- tetragonal Pb₂GaSbO₆ (P4/mmm): LDA effective mass of electrons 0.20 m₀